Relaxed structures from a DFT study of Si at the Σ19 (116)[1-10] symmetric tilt grain boundary in bcc W

They can include metastable forms and reference structures, such as a clean host or a free molecule. Learned potentials proposed many of the starting structures, and made any amorphous part.

A bicrystal and its third vector (SiW99), relaxed in r2SCAN:
100
Lattice="4.4816 6.9066 0.0098 -4.4816 6.9066 0.0098 0 0.0375 26.2456" pbc="T T T"
W -1.121 4.73 0.899
W -1.121 11.632 0.919
W -3.362 7.047 1.141
W 1.121 7.047 1.131
W -1.121 2.182 1.655
W -1.121 9.088 1.674
W 1.12 4.359 2.306
W 1.118 11.267 2.306
W -1.121 6.609 2.738
W 3.36 6.607 2.747
W 1.119 1.853 3.231
W 1.12 8.76 3.23
W -1.121 4.016 3.811
W -1.122 10.92 3.836
W -3.362 6.224 4.274
W 1.119 6.223 4.284
W -1.121 8.401 4.816
W 3.36 8.399 4.805
W 1.12 3.674 5.323
W 1.118 10.581 5.323
W -1.122 5.854 5.829
W 3.36 5.854 5.839
W -3.36 8.041 6.347
W 1.117 8.04 6.337
W -1.122 3.317 6.848
W -1.121 10.219 6.89
W -3.363 5.495 7.378
W 1.121 5.494 7.388
W -1.121 7.678 7.894
W 3.36 7.677 7.883
W 1.122 2.966 8.373
W 1.118 9.873 8.373
W -1.121 5.137 8.931
W -1.121 12.037 8.952
W -3.365 7.295 9.428
W 1.121 7.295 9.418
W -1.122 2.629 9.85
W -1.122 9.514 9.949
W 1.12 4.785 10.546
W 1.118 11.692 10.546
W -1.122 6.913 10.984
W 3.36 6.89 10.958
W 1.121 2.236 11.304
W 1.12 9.144 11.304
W -1.12 4.503 12.174
W -1.121 11.389 12.269
W -3.35 6.671 12.623
W 1.109 6.672 12.633
Si -1.121 8.851 12.639
W -1.121 1.901 12.66
W 1.146 2.259 13.963
W 1.094 9.164 13.963
W 3.361 6.814 14.243
W -1.122 6.863 14.205
W 1.12 4.798 14.725
W 1.12 11.704 14.725
W -1.121 9.524 15.324
W -1.121 2.636 15.368
W -3.361 7.286 15.823
W 1.119 7.286 15.814
W -1.121 5.135 16.288
W -1.121 12.024 16.314
W 1.119 2.971 16.873
W 1.119 9.877 16.872
W 3.36 7.671 17.346
W -1.121 7.674 17.356
W -3.36 5.492 17.853
W 1.118 5.492 17.863
W -1.121 3.31 18.377
W -1.122 10.215 18.38
W -3.361 8.039 18.906
W 1.118 8.039 18.896
W -1.121 5.856 19.39
W 3.36 5.853 19.401
W 1.118 3.669 19.919
W 1.12 10.576 19.919
W 3.36 8.395 20.444
W -1.121 8.397 20.454
W -3.362 6.216 20.934
W 1.12 6.216 20.944
W -1.121 4.023 21.425
W -1.121 10.927 21.442
W 1.119 1.849 21.998
W 1.12 8.755 21.999
W -1.122 6.592 22.482
W 3.36 6.592 22.492
W 1.12 4.373 22.937
W 1.119 11.279 22.936
W -1.121 2.204 23.577
W -1.122 9.111 23.598
W -3.362 6.992 24.044
W 1.12 6.992 24.034
W -1.121 4.732 24.385
W -1.121 11.641 24.404
W 1.12 2.506 25.234
W 1.12 9.413 25.234
W 1.12 5.099 25.788
W -1.121 7.292 25.785
W 3.361 7.292 25.774
W 1.12 12.006 25.788
